Relaxed structures from a DFT study of these cases:
- HfCl4 adsorbed on a full inhibitor layer of octylphosphonic acid (bound by OctPO3H2 + OH* → PC8H17O3* + H* + H2O; 5.0 per nm²) on amorphous HfO2 with 6.7 OH per nm²
- the reaction [C8H17O3P]* + HfCl4 → Cl* + [C8H17O3P]HfCl3* at a full inhibitor layer of octylphosphonic acid (bound by OctPO3H2 + OH* → PC8H17O3* + H* + H2O; 5.0 per nm²) on amorphous HfO2 with 6.7 OH per nm²
- the reaction HfCl4 → HfCl3* + Cl* at a full inhibitor layer of octylphosphonic acid (bound by OctPO3H2 + OH* → PC8H17O3* + H* + H2O; 5.0 per nm²) on amorphous HfO2 with 6.7 OH per nm²
- the reaction O-H* + HfCl4 → O-HfCl3* + HCl at a full inhibitor layer of octylphosphonic acid (bound by OctPO3H2 + OH* → PC8H17O3* + H* + H2O; 5.0 per nm²) on amorphous HfO2 with 6.7 OH per nm²
- HfCl4 adsorbed on a full inhibitor layer of octylphosphonic acid (bound by OctPO3H2 + OH* → PC8H17O3* + H* + H2O; 5.0 per nm²), less one molecule per cell, on amorphous HfO2 with 6.7 OH per nm²
- the reaction O-H* + HfCl4 → O-HfCl3* + HCl at a full inhibitor layer of octylphosphonic acid (bound by OctPO3H2 + OH* → PC8H17O3* + H* + H2O; 5.0 per nm²), less one molecule per cell, on amorphous HfO2 with 6.7 OH per nm²
- the reaction [C8H17O3P]H* + HfCl4 → [C8H17O3P]HfCl3* + HCl at a full inhibitor layer of octylphosphonic acid (bound by OctPO3H2 + OH* → PC8H17O3* + H* + H2O; 5.0 per nm²), less one molecule per cell, on amorphous HfO2 with 6.7 OH per nm²

They can include metastable forms and reference structures, such as a clean host or a free molecule. Learned potentials proposed many of the starting structures, and made any amorphous part.

A slab (C40Cl4H99Hf29O73P5), relaxed in r2SCAN+rVV10 with the first 49 atoms held:
250
Lattice="11.0452 0 0 -0.3012 10.8186 0 0 0 37.5" pbc="T T F"
H 3.936 6.808 6
O 4.147 7.473 6.655
H 0.503 1.544 7.021
H 2.618 3.776 7.005
O 1.034 0.885 7.479
O 1.971 3.436 7.627
H 6.892 8.544 7.691
O 1.544 9.102 7.87
O 9.528 8.735 8.066
Hf 3.057 7.979 8.209
H 4.377 10.627 8.22
O 2.018 6.307 8.3
O 4.565 9.685 8.312
O 6.901 8.257 8.61
Hf -0.088 9.996 8.559
O 10.165 4.413 8.75
Hf 2.333 1.742 8.914
O 4.261 1.958 8.916
Hf 1.026 4.792 8.981
H 6.879 6.044 8.958
O 9.872 0.572 9.287
O 6.962 5.309 9.578
O 7.571 2.533 9.751
Hf 8.725 8.243 9.782
O 1.72 0.124 9.932
Hf 5.617 9.168 10.042
O 1.548 3.061 10.13
Hf 8.717 4.309 10.109
O 3.958 7.954 10.117
Hf 5.618 2.347 10.356
O 9.403 6.454 10.39
O 10.53 9.066 10.431
O 5.564 0.263 10.567
Hf 8.797 1.012 10.78
O 7.66 9.826 10.836
O 0.983 5.385 10.872
O 5.046 4.194 10.951
O 6.887 7.56 10.973
O 9.74 2.813 11.216
Hf 6.206 5.764 11.69
O 1.466 8.172 11.661
Hf 0.733 10.249 11.7
Hf -0.152 6.857 11.828
Hf 0.517 3.438 11.92
O 7.726 4.499 11.956
O 4.279 2.079 12.061
O 6.846 1.814 12.203
Hf 3.387 7.977 12.179
O 5.192 9.052 12.168
O 9.964 0.209 12.233
O 1.02 1.496 12.435
O 4.223 6.104 12.395
O 2.749 10.078 12.502
O 10.278 5.038 12.561
Hf 5.324 0.37 12.735
Hf 7.391 8.637 12.742
Hf 4.014 3.948 12.76
O 9.407 8.119 12.782
O 2.093 3.983 13.159
O 6.866 6.787 13.431
O 6.812 10.398 13.43
Hf 7.363 3.084 13.683
O 0.396 9.932 13.694
O 5.63 4.245 13.931
Hf 10.66 1.077 13.958
O 0.4 6.864 13.958
O -0.063 3.169 14.214
O 8.773 1.769 14.302
O 2.974 8.04 14.273
O 4.172 0.277 14.412
Hf 10.171 5.156 14.531
Hf 2.239 9.919 14.572
O 6.275 1.572 14.658
Hf 10.111 8.579 14.729
O 8.202 4.714 14.798
H 4.724 7.091 14.939
O 7.838 8.675 14.943
Hf 7.836 0.09 15.248
O 3.783 2.887 15.183
Hf 1.792 3.487 15.22
O 1.416 1.196 15.266
O 3.069 5.29 15.262
O 9.565 10.487 15.273
Hf 7.434 6.642 15.424
O 9.462 6.806 15.543
O 5.31 6.673 15.59
Hf 1.819 6.868 15.718
O 0.85 8.711 15.824
O 0.633 5.066 15.851
Hf 4.871 4.623 15.988
Hf 4.779 1.267 16.081
H 1.219 1.051 16.207
H 5.44 9.487 16.347
O 5.787 10.386 16.385
O 2.999 10.444 16.586
O 5.951 2.927 16.675
O 3.282 8.037 17.032
O 8.156 0.984 17.064
O 6.627 5.305 17.076
O 1.767 3.093 17.274
H 6.402 3.042 17.525
H -0.089 4.764 17.575
O 7.63 7.375 17.613
O 3.847 4.399 17.724
H 0.861 9.213 17.668
P 2.96 9.357 17.708
O 10.361 1.718 17.848
O 1.335 6.68 17.78
O 3.841 1.868 17.905
H 9.125 7.532 17.906
O 10.121 7.707 18.002
P 3.041 3.148 18.157
P 8.865 1.44 18.315
O 10.491 5.166 18.34
P 6.977 6.168 18.348
O 1.526 9.447 18.355
H 10.841 2.236 18.524
P 0.04 6.607 18.552
H 4.891 7.27 18.711
O 8.232 2.722 18.825
H 4.527 0.101 18.897
H 5.037 9.363 18.857
C 4.071 9.846 19.028
H 7.817 10.202 19.134
O 7.923 5.439 19.279
H 4.955 5.629 19.295
C 5.506 6.571 19.281
H 10.959 0.031 19.545
C 8.785 0.141 19.559
H 9.855 9.313 19.655
C 2.602 3.394 19.857
H 1.658 3.943 19.852
C 9.818 10.338 20.019
H 3.363 4.072 20.247
H 0.477 8.07 20.231
Cl 5.78 3.392 20.3
C 0.165 7.019 20.269
H 8.256 0.578 20.412
H 3.343 1.501 20.545
C 3.575 9.606 20.456
H 1.592 1.612 20.552
Hf 8.159 3.787 20.636
H 10.172 7.02 20.623
H 3.472 8.534 20.642
H 2.576 10.037 20.571
Cl 10.493 3.047 20.663
C 5.824 6.999 20.727
C 2.509 2.169 20.76
H 5.894 8.087 20.793
H 2.049 6.13 20.863
H 6.813 6.632 21.003
C 1.034 6.253 21.253
H 5.55 9.927 21.292
H 4.823 0.508 21.366
H 0.618 5.256 21.41
H 4.595 5.429 21.513
C 4.516 10.236 21.484
C 10.024 10.361 21.529
H 3.897 7.014 21.728
H 0.002 10.022 21.738
C 4.839 6.462 21.773
H 10.269 0.576 21.881
H 9.123 8.458 22.032
C 2.554 2.603 22.23
Cl 8.716 5.489 22.244
H 8.026 9.825 22.165
H 2.134 3.61 22.323
C 9.062 9.508 22.345
Cl 7.844 2.161 22.402
H 1.601 7.96 22.441
H 3.606 2.687 22.531
C 1.065 7.01 22.578
H 1.994 0.636 22.914
H 0.038 7.277 22.855
C 4.141 9.869 22.912
H 4.173 8.781 23.021
H 0.73 1.832 23.063
H 6.032 4.413 23.115
H 3.101 10.154 23.105
C 1.808 1.681 23.185
C 5.408 6.478 23.205
H 6.397 6.95 23.202
H 2.701 5.897 23.427
C 1.698 6.229 23.718
H 6.086 10.277 23.744
C 5.524 5.085 23.814
C 9.372 9.62 23.835
H 5.256 0.777 23.913
H 4.517 4.665 23.949
H 1.114 5.318 23.898
H 4.787 7.092 23.866
H 10.451 9.48 23.983
C 5.036 10.503 23.967
H 9.155 10.644 24.164
H 8.861 7.605 24.399
C 2.198 1.899 24.639
H 7.542 8.744 24.575
H 3.28 1.75 24.749
C 8.625 8.629 24.716
H 2.277 8.005 24.784
H 2.011 2.946 24.914
H 7.307 5.372 24.966
C 1.788 7.045 25.001
H 6.624 2.956 25.112
C 6.267 5.069 25.14
H 0.776 7.292 25.346
H 1.355 10.752 25.321
H 4.867 8.939 25.437
C 4.699 10.023 25.373
H 0.384 1.122 25.508
C 1.468 0.979 25.606
H 3.626 10.172 25.561
C 6.239 3.704 25.814
H 5.842 5.822 25.818
H 3.574 6.129 25.759
H 5.196 3.43 26.019
C 2.557 6.342 26.111
C 8.956 8.792 26.194
H 2.1 5.367 26.32
H 10.04 8.694 26.335
H 6.567 10.608 26.253
H 5.597 0.981 26.415
H 8.708 9.813 26.509
C 5.497 10.724 26.463
H 8.514 6.764 26.821
H 8.095 3.904 26.913
H 7.144 7.862 26.928
H 2.977 1.112 27.125
C 1.885 1.188 27.055
C 7.046 3.664 27.104
C 8.226 7.787 27.073
H 3.003 8.162 27.157
H 1.635 2.211 27.357
C 2.635 7.157 27.395
H 7.01 2.678 27.573
H 1.2 9.985 27.735
H 6.668 4.392 27.827
H 1.625 7.292 27.801
H 5.391 9.132 27.936
C 5.183 10.202 27.858
C 1.237 0.192 28.006
H 0.148 0.268 27.97
H 4.559 6.422 28.065
H 8.433 7.944 28.133
H 4.127 10.347 28.104
C 3.537 6.521 28.443
H 5.775 10.711 28.621
H 3.188 5.52 28.708
H 1.55 0.355 29.039
H 3.577 7.115 29.357

A slab (C40H99Hf28O73P5), relaxed in r2SCAN+rVV10 with the first 49 atoms held:
245
Lattice="11.0452 0 0 -0.3012 10.8186 0 0 0 37.5" pbc="T T F"
H 3.936 6.808 6
O 4.147 7.473 6.655
H 0.503 1.544 7.021
H 2.618 3.776 7.005
O 1.034 0.885 7.479
O 1.971 3.436 7.627
H 6.892 8.544 7.691
O 1.544 9.102 7.87
O 9.528 8.735 8.066
Hf 3.057 7.979 8.209
H 4.377 10.627 8.22
O 2.018 6.307 8.3
O 4.565 9.685 8.312
O 6.901 8.257 8.61
Hf -0.088 9.996 8.559
O 10.165 4.413 8.75
Hf 2.333 1.742 8.914
O 4.261 1.958 8.916
Hf 1.026 4.792 8.981
H 6.879 6.044 8.958
O 9.872 0.572 9.287
O 6.962 5.309 9.578
O 7.571 2.533 9.751
Hf 8.725 8.243 9.782
O 1.72 0.124 9.932
Hf 5.617 9.168 10.042
O 1.548 3.061 10.13
Hf 8.717 4.309 10.109
O 3.958 7.954 10.117
Hf 5.618 2.347 10.356
O 9.403 6.454 10.39
O 10.53 9.066 10.431
O 5.564 0.263 10.567
Hf 8.797 1.012 10.78
O 7.66 9.826 10.836
O 0.983 5.385 10.872
O 5.046 4.194 10.951
O 6.887 7.56 10.973
O 9.74 2.813 11.216
Hf 6.206 5.764 11.69
O 1.466 8.172 11.661
Hf 0.733 10.249 11.7
Hf -0.152 6.857 11.828
Hf 0.517 3.438 11.92
O 7.726 4.499 11.956
O 4.279 2.079 12.061
O 6.846 1.814 12.203
Hf 3.387 7.977 12.179
O 5.192 9.052 12.168
O 10.003 0.213 12.19
O 1.058 1.502 12.408
O 4.226 6.094 12.405
O 2.786 10.085 12.519
O 10.269 5.044 12.552
Hf 5.307 0.346 12.725
Hf 7.416 8.63 12.735
Hf 3.999 3.954 12.75
O 9.404 8.107 12.818
O 2.082 3.99 13.179
O 6.835 6.785 13.417
O 6.854 10.422 13.375
Hf 7.34 3.101 13.688
O 0.438 9.926 13.696
Hf 10.703 1.097 13.903
O 5.579 4.161 13.959
O 0.354 6.86 13.976
O 10.954 3.173 14.161
O 8.788 1.806 14.329
O 2.974 7.976 14.254
O 4.328 0.097 14.495
Hf 10.111 5.171 14.527
Hf 2.274 9.859 14.593
O 6.331 1.52 14.725
O 8.142 4.722 14.786
H 4.678 6.841 14.834
Hf 10.138 8.56 14.831
O 7.746 8.696 14.918
Hf 7.87 0.138 15.146
O 9.533 10.495 15.062
O 3.69 2.806 15.196
Hf 1.726 3.467 15.226
O 1.377 1.206 15.28
O 3.043 5.193 15.361
Hf 7.351 6.704 15.396
O 5.264 6.519 15.536
O 9.395 6.796 15.603
Hf 1.803 6.79 15.706
O 0.574 5.036 15.806
O 0.915 8.662 15.793
Hf 4.721 1.356 16.101
Hf 4.884 4.486 16.103
H 1.021 0.951 16.171
O 3.02 10.359 16.626
O 5.825 2.875 16.706
H 5.801 9.414 16.778
O 5.942 10.384 16.759
O 3.233 7.931 17.096
O 6.662 5.352 17.162
O 9.595 8.971 17.186
O 8.537 0.256 17.294
O 1.668 3.152 17.351
O 6.976 7.731 17.428
H 6.69 10.547 17.41
O 0.081 0.348 17.508
O 1.348 6.477 17.734
P 2.919 9.27 17.723
H 9.852 8.191 17.805
P 9.542 10.437 17.809
O 3.693 1.771 17.929
O 3.805 4.315 17.903
H 0.898 10.078 17.959
P 2.952 3.075 18.214
H 0.452 4.147 18.207
P 6.757 6.457 18.251
O 1.515 9.416 18.408
H 4.442 6.609 18.737
O 10.113 7.048 18.696
P 0.338 6.22 18.812
O -0.061 4.692 18.854
H 5.022 9.215 18.891
H 8.859 6.452 18.963
H 4.185 10.77 18.985
C 4.053 9.687 19.068
O 7.909 6.135 19.231
C 5.345 6.499 19.342
H 1.696 1.029 19.562
C 9.473 10.302 19.599
H 5.632 4.394 19.801
H 9.77 0.532 19.922
H 0.478 2.242 19.861
C 2.487 3.003 19.944
H 5.469 7.42 19.922
H 10.454 9.905 19.888
H 7.386 9.842 19.98
H 8.468 8.461 20.109
C 1.459 1.89 20.192
H 2.108 3.972 20.274
C 5.269 5.296 20.302
H 1.303 7.707 20.278
C 8.379 9.528 20.325
C 1.072 6.643 20.387
H 3.416 2.807 20.493
H 4.214 5.11 20.519
H 2.031 6.126 20.495
C 3.538 9.376 20.474
H 2.474 9.617 20.529
H 3.621 8.305 20.69
H 4.389 0.43 21.358
H 7.057 5.768 21.398
H 10.21 6.792 21.384
H 5.339 10.035 21.487
C 1.397 1.435 21.644
C 6.02 5.501 21.612
C 0.177 6.43 21.605
C 4.255 10.181 21.55
H 0.659 0.627 21.726
H 0.084 5.361 21.823
C 8.509 9.774 21.829
H 2.36 0.992 21.923
H 6.368 3.404 21.947
H 8.233 10.816 22.044
H 9.568 9.682 22.108
H 5.584 6.352 22.153
H 0.121 3.016 22.365
H 6.652 8.828 22.407
C 5.998 4.27 22.511
H 8.062 7.815 22.603
H 0.75 8.247 22.585
C 1.053 2.517 22.658
H 1.831 3.291 22.659
C 7.702 8.844 22.722
H 4.964 4.034 22.797
C 0.718 7.175 22.819
H 2.652 9.779 22.918
C 3.749 9.822 22.941
H 1.76 6.878 23
H 4.078 8.807 23.2
H 7.886 4.649 23.455
H 4.14 0.988 23.755
C 6.849 4.456 23.761
H 9.891 7.168 23.878
C 4.17 10.796 24.03
H 5.566 0.028 24.085
H 0.057 1.253 24.082
C 0.907 1.948 24.064
C -0.096 6.963 24.085
H 7.061 2.352 24.193
C 7.777 9.26 24.185
H 1.793 1.347 24.304
H 6.519 5.359 24.289
H 7.396 10.284 24.284
H -0.044 5.909 24.382
H 8.829 9.305 24.5
C 6.824 3.28 24.73
H 5.998 8.179 24.735
H 10.924 3.659 24.863
H 0.249 8.897 24.956
C 0.716 3.006 25.14
H 5.809 3.151 25.124
H 7.491 7.357 25.14
C 7.011 8.343 25.127
H 1.601 3.655 25.178
C 0.367 7.842 25.239
H 2.527 10.269 25.32
H 1.443 7.695 25.404
C 3.61 10.434 25.398
H 8.817 3.511 25.482
H 4.034 9.475 25.723
C 7.801 3.458 25.887
H 3.669 1.602 26.172
H 9.581 7.639 26.348
H 7.616 4.427 26.366
C 4.184 0.675 26.455
H 5.252 0.914 26.454
H 7.875 1.369 26.475
H 10.609 1.784 26.475
C 0.458 2.417 26.521
C 10.661 7.576 26.535
C 6.915 8.883 26.548
H 6.341 9.816 26.537
H 1.287 1.752 26.789
C 7.721 2.352 26.93
H 10.851 6.545 26.857
H 7.917 9.152 26.901
H 5.27 7.619 27.181
H -0.224 9.56 27.341
H 6.741 2.342 27.414
H 10.476 4.129 27.364
C 6.276 7.893 27.512
C 0.28 3.48 27.595
H 6.863 6.973 27.572
H 8.473 2.479 27.711
H 1.167 4.115 27.667
C -0.013 8.532 27.661
C 3.753 0.244 27.849
H 1.069 8.484 27.832
H 2.387 10.814 27.871
H 4.002 10.173 28.166
H 6.195 8.304 28.52
H 3.928 1.027 28.589
H 0.104 3.039 28.577
H 9.209 8.291 28.81
C 10.291 8.229 28.956
H 10.516 7.218 29.305
H 10.561 8.925 29.751

A slab (C40Cl4H99Hf29O73P5), relaxed in r2SCAN+rVV10 with the first 49 atoms held:
250
Lattice="11.0452 0 0 -0.3012 10.8186 0 0 0 37.5" pbc="T T F"
H 3.936 6.808 6
O 4.147 7.473 6.655
H 0.503 1.544 7.021
H 2.618 3.776 7.005
O 1.034 0.885 7.479
O 1.971 3.436 7.627
H 6.892 8.544 7.691
O 1.544 9.102 7.87
O 9.528 8.735 8.066
Hf 3.057 7.979 8.209
H 4.377 10.627 8.22
O 2.018 6.307 8.3
O 4.565 9.685 8.312
O 6.901 8.257 8.61
Hf -0.088 9.996 8.559
O 10.165 4.413 8.75
Hf 2.333 1.742 8.914
O 4.261 1.958 8.916
Hf 1.026 4.792 8.981
H 6.879 6.044 8.958
O 9.872 0.572 9.287
O 6.962 5.309 9.578
O 7.571 2.533 9.751
Hf 8.725 8.243 9.782
O 1.72 0.124 9.932
Hf 5.617 9.168 10.042
O 1.548 3.061 10.13
Hf 8.717 4.309 10.109
O 3.958 7.954 10.117
Hf 5.618 2.347 10.356
O 9.403 6.454 10.39
O 10.53 9.066 10.431
O 5.564 0.263 10.567
Hf 8.797 1.012 10.78
O 7.66 9.826 10.836
O 0.983 5.385 10.872
O 5.046 4.194 10.951
O 6.887 7.56 10.973
O 9.74 2.813 11.216
Hf 6.206 5.764 11.69
O 1.466 8.172 11.661
Hf 0.733 10.249 11.7
Hf -0.152 6.857 11.828
Hf 0.517 3.438 11.92
O 7.726 4.499 11.956
O 4.279 2.079 12.061
O 6.846 1.814 12.203
Hf 3.387 7.977 12.179
O 5.192 9.052 12.168
O 10.005 0.196 12.178
O 1.05 1.492 12.386
O 4.218 6.089 12.393
O 2.822 10.092 12.515
O 10.283 5.032 12.581
Hf 5.253 0.322 12.695
Hf 4.017 3.966 12.745
Hf 7.391 8.68 12.746
O 9.39 8.096 12.808
O 2.115 3.938 13.188
O 6.751 6.848 13.406
O 6.747 10.429 13.492
Hf 7.35 3.09 13.686
O 0.459 9.906 13.679
Hf 10.705 1.085 13.896
O 5.562 4.132 14.001
O 0.393 6.837 13.958
O -0.048 3.15 14.185
O 8.802 1.803 14.272
O 3.018 7.991 14.266
O 4.306 0.207 14.496
Hf 10.153 5.121 14.567
Hf 2.289 9.884 14.595
O 8.107 4.805 14.698
Hf 10.171 8.559 14.796
O 6.408 1.682 14.935
O 7.793 8.678 14.914
H 4.838 6.727 14.991
O 9.53 10.475 15.012
O 1.426 1.147 15.226
Hf 7.87 0.178 15.251
Hf 1.775 3.421 15.252
Hf 7.454 6.725 15.324
O 3.772 2.765 15.369
O 3.129 5.197 15.359
O 9.474 6.781 15.572
O 5.402 6.395 15.71
Hf 1.831 6.803 15.711
O 0.685 5.04 15.785
O 0.955 8.656 15.758
H 1.078 0.926 16.132
Hf 4.779 1.202 16.226
Hf 4.821 4.412 16.157
H 5.662 9.51 16.63
O 3.064 10.274 16.627
O 5.927 10.438 16.632
Cl 9.186 3.497 17.091
O 9.631 8.962 17.118
O 8.698 0.317 17.236
O 5.961 2.69 17.165
O 3.223 7.877 17.169
O 1.602 2.973 17.282
O 7.348 7.216 17.436
O 0.204 0.287 17.459
O 6.218 5.016 17.677
H 9.647 8.161 17.696
O 1.211 6.56 17.758
P 2.852 9.225 17.77
P 9.631 10.439 17.783
O 3.633 1.663 17.931
O 3.687 4.192 17.861
H 0.844 10.116 17.905
H 6.674 0.07 18.143
P 2.836 2.945 18.197
O 1.413 9.349 18.324
H 10.779 4.074 18.394
P 6.783 6.249 18.462
O 9.893 6.687 18.498
H 4.913 7.481 18.514
Hf 7.196 3.329 18.637
P 0.278 6.145 18.842
H 9.118 6.148 18.885
H 4.082 0.017 19.117
O 0.17 4.617 19.09
H 4.848 9.449 19.122
C 3.808 9.747 19.198
Cl 6.736 0.686 19.338
O 7.822 5.503 19.315
C 5.468 7.036 19.344
C 9.566 10.231 19.559
H 7.66 9.208 19.716
H 4.504 5.162 19.828
H 9.617 0.42 19.915
C 2.469 2.984 19.931
H 5.909 7.851 19.927
H 10.601 10.053 19.87
H 0.486 2.125 20.017
H 3.504 6.554 19.968
H 9.045 8.197 20.076
H 1.788 0.951 20.183
H 2.154 3.995 20.189
C 4.508 6.186 20.185
C 8.639 9.203 20.203
Cl 8.994 2.781 20.257
H 3.448 2.829 20.393
H 0.555 7.871 20.39
C 1.472 1.964 20.46
C 0.681 6.785 20.454
C 3.204 9.363 20.55
H 2.146 9.636 20.542
Cl 5.83 3.327 20.611
H 1.738 6.605 20.654
H 3.235 8.285 20.698
H 9.8 6.238 21.295
H 4.102 0.309 21.649
H 0.027 5.094 21.61
C 10.862 6.167 21.556
C 4.771 6.217 21.684
C 8.482 9.502 21.689
H 4.921 9.788 21.812
C 3.853 10.036 21.754
H 8.042 10.5 21.809
H 5.79 5.867 21.884
C 1.403 2.098 21.976
H 4.725 7.252 22.045
H 6.628 8.476 22.047
H 3.879 4.319 22.139
H 9.479 9.563 22.143
H 1.155 3.139 22.225
H 2.752 5.653 22.19
H 10.442 1.397 22.317
H 8.041 7.468 22.259
H 0.619 0.139 22.401
H 2.405 1.927 22.394
C 7.65 8.477 22.442
C 3.776 5.36 22.457
C 0.411 1.183 22.671
C 0.053 6.8 22.922
H 10.807 7.858 22.902
H 2.068 9.81 22.919
C 3.136 9.58 23.02
H 3.192 8.484 23.077
H 1.126 6.788 23.155
H 9.257 6.156 23.832
C 7.61 8.75 23.938
H 10.562 4.998 23.957
C 3.922 5.431 23.97
C 10.335 6.071 24.018
H 7.268 9.78 24.106
C 0.483 1.344 24.183
H 3.813 0.431 24.335
H 4.952 5.177 24.25
H 3.761 6.462 24.311
H 5.697 7.846 24.33
H 8.63 8.708 24.34
C 3.632 10.159 24.337
H 0.271 2.39 24.441
H 3.142 3.469 24.385
H 1.928 4.728 24.376
H 1.515 1.162 24.514
H 4.706 9.969 24.451
H 9.557 0.605 24.636
H 7.051 6.761 24.554
C 2.955 4.504 24.696
C 6.721 7.796 24.72
H 10.514 10.206 24.715
C 10.591 0.436 24.96
C 10.652 6.564 25.422
H 1.795 9.692 25.356
H 10.459 7.643 25.49
H 3.03 8.463 25.508
C 2.874 9.55 25.512
H 0.68 6.439 25.617
C 3.039 4.599 26.213
C 6.708 8.094 26.213
H 8.783 6.014 26.334
H 9.993 4.753 26.375
H 6.386 9.13 26.365
C 10.696 0.635 26.466
H 4.062 4.374 26.533
H 2.847 5.634 26.522
C 9.853 5.835 26.494
H 2.244 2.626 26.633
H 1.031 3.898 26.629
H 4.776 7.213 26.644
H 7.731 8.041 26.601
H 10.449 1.675 26.708
H 0.695 0.497 26.772
H 3.347 0.359 26.906
C 2.06 3.666 26.912
H 6.13 6.116 26.888
C 3.255 10.102 26.878
C 5.807 7.154 27.001
H 9.747 9.469 27.034
H 4.336 9.999 27.023
H 8.448 10.656 26.991
C 9.499 10.511 27.254
C 10.23 6.236 27.913
H 1.433 9.486 27.886
H 2.132 3.739 27.999
H 10.094 7.317 28.032
H 2.757 8.332 28.025
C 2.516 9.398 28.009
H 0.254 6.047 28.065
H 5.805 7.392 28.066
H 9.599 10.657 28.331
H 8.35 5.695 28.845
H 9.563 4.416 28.88
C 9.418 5.495 28.966
H 2.776 9.814 28.984
H 9.701 5.791 29.977
